First-principles data

Crystal, System, Method, Remark, Result
gaseous FeF(CO)2, name: dicarbonylfluoroiron, ωB97M-V//ωB97X-D3(BJ), not checked against measurements; a ground state's spin is unsure; spin-contaminated, vertical EA 1.27 eV
gaseous Ru(CO)(NH3), name: ammine(carbonyl)ruthenium, CCSD(T)//ωB97X-D3(BJ), not checked against measurements; spin-contaminated, vertical EA 0.78 eV; adiabatic electron affinity 0.92 eV; anion vertical detachment energy 0.92 eV
gaseous SnCl2I, name: dichloroiodotin, ωB97M-V//ωB97X-D3(BJ), "not checked against measurements; probably a little low, as the bonds to iodine come out too short", vertical EA 3.25 eV; anion vertical detachment energy 4.33 eV
gaseous W(PF3), name: (trifluorophosphine)tungsten, ωB97M-V//ωB97X-D3(BJ), not checked against measurements; a ground state's spin is unsure, vertical EA 1.25 eV; adiabatic electron affinity 1.57 eV
gaseous CFI, name: fluoroiodomethylene, B2GP-PLYP-D3(BJ)//ωB97X-D3(BJ), not checked against measurements, vertical EA 1.15 eV; adiabatic electron affinity 1.63 eV; anion vertical detachment energy 2.10 eV
gaseous Ni(PH3), name: (phosphine)nickel, CCSD(T)//ωB97X-D3(BJ), not checked against measurements, vertical EA -0.03 eV; adiabatic electron affinity 0.04 eV; anion vertical detachment energy 1.16 eV
gaseous TaI2, name: tantalum diiodide, PBE0-D3(BJ)//ωB97X-D3(BJ), "not checked against measurements; a ground state's spin is unsure; probably a little low, as the bonds to iodine come out too short", vertical EA 1.57 eV; anion vertical detachment energy 1.67 eV
gaseous SiI2, name: diiodosilylene, r2SCAN-D4//ωB97X-D3(BJ), not checked against measurements, vertical EA 1.61 eV; adiabatic electron affinity 1.90 eV; anion vertical detachment energy 1.94 eV